Calculated properties

* NbWSiC3 in P3m1: WC density of states N(E) averaged over approximately E_F ± 0.2 eV 0.439 states/eV per atom